Relaxed structures from a DFT study of the aqueous cleavage of the Si-Ge bond of Si(GeH3)(OH)2-GeH3 (a cluster model of SiGe) by HF2⁻; 1 further explicit water

They can include metastable forms and fragments. Learned potentials proposed many of the starting structures.

The reactants' complex (2 F, 2 Ge, 11 H, 3 O and 1 Si atoms, charge -1, singlet), relaxed in B3LYP-D4 in a continuum of water:
19
pbc="F F F"
O -0.1 1.705 0.771
Si 0.153 0.773 -0.571
O 1.581 -0.055 -0.503
Ge 0.333 2.288 -2.408
Ge -1.658 -0.786 -0.824
F -0.876 0.437 2.909
F 0.017 -1.658 3.077
O 1.53 -2.289 0.985
H -0.4 1.245 1.602
H 1.606 -0.887 0.047
H 1.506 3.276 -2.218
H -0.959 3.119 -2.569
H 0.567 1.53 -3.732
H -1.49 -1.633 -2.106
H -3.016 -0.055 -0.934
H -1.759 -1.767 0.365
H -0.425 -0.629 2.997
H 0.988 -2.079 1.786
H 2.403 -2.534 1.327

The products' complex (2 F, 2 Ge, 11 H, 3 O and 1 Si atoms, charge -1, singlet), relaxed in B3LYP-D4 in a continuum of water:
19
pbc="F F F"
O -1.172 -1.078 0.425
Si -0.538 -1.254 -1.068
O 1.068 -1.427 -1.086
Ge -1.259 0.467 -2.541
Ge 0.313 2.285 1.076
F -1.199 -2.63 -1.665
F 2.341 -2.013 0.92
O 0.477 -1.292 2.497
H -0.583 -1.137 1.235
H 1.618 -1.69 -0.239
H -0.438 1.754 -2.335
H -2.746 0.805 -2.305
H -1.101 0.032 -4.014
H 1.19 1.35 0.23
H 0.797 3.737 0.906
H -1.151 2.178 0.621
H 0.421 1.886 2.559
H 1.28 -1.566 1.954
H 0.68 -0.405 2.83

An intermediate (2 F, 2 Ge, 11 H, 3 O and 1 Si atoms, charge -1, singlet), relaxed in B3LYP-D4 in a continuum of water:
19
pbc="F F F"
O 1.179 -1.056 0.765
Si -0.296 -0.645 0.023
O 0.585 0.567 -1.048
Ge -1.003 -1.92 -1.888
Ge -1.655 1.109 0.944
F -1.155 -1.773 1.088
F 1.604 2.569 -0.273
O 2.539 1.112 1.928
H 1.075 -1.755 1.428
H 1.208 0.168 -1.678
H -0.072 -1.762 -3.119
H -2.41 -1.478 -2.368
H -1.112 -3.44 -1.608
H -1.46 2.523 0.343
H -3.16 0.775 0.781
H -1.427 1.247 2.472
H 1.138 1.677 -0.621
H 2.312 1.779 1.252
H 2.108 0.301 1.58

An intermediate (2 F, 2 Ge, 11 H, 3 O and 1 Si atoms, charge -1, singlet), relaxed in B3LYP-D4 in a continuum of water:
19
pbc="F F F"
O 1.621 0.223 -1.751
Si 1.018 -0.425 -0.392
O -0.048 0.631 0.293
Ge 0.101 -2.583 -0.768
Ge -2.219 -0.687 2.261
F -0.325 3.027 -0.151
F 2.243 -0.584 0.674
O 1.782 2.879 -1.993
H 1.726 1.213 -1.85
H -0.756 0.25 0.958
H 1.1 -3.453 -1.553
H -0.209 -3.264 0.577
H -1.201 -2.457 -1.579
H -1.739 -1.648 3.439
H -3.273 0.128 3.139
H -3.279 -1.707 1.647
H -0.228 2.055 0.044
H 2.604 3.243 -1.627
H 1.083 3.158 -1.369
